Formula  Case  Theory  Remark  Result
vacant O site with H introduced at the defect near the boundary between Si4O5N2 and (001)-oriented Si  z = 0.3 Å into amorphous Si4O5N2, with z = 0 at interface 1  HSE  one site in one model; its depth differs with its charge; not checked against measurements  energy required to remove H as a free atom with E_F at the bottom of the Si conduction band 1.98 eV
O vacancy with added H near the interface of orthorhombic Hf0.5Zr0.5O2(100) on amorphous SiO2  0.7 Å from interface 1, on the orthorhombic Hf0.5Zr0.5O2 side  HSE  one site in one model; the passivant doesn't stay bonded at the defect; includes a wider rearrangement of the stack; its depth differs with its charge; not checked against measurements  binding energy (positive if bound) relative to a free H atom (Fermi level at the VBM of orthorhombic Hf0.5Zr0.5O2) 6.15 eV; binding energy (positive if bound) relative to a free H atom (Fermi level at mid-gap of orthorhombic Hf0.5Zr0.5O2) 3.37 eV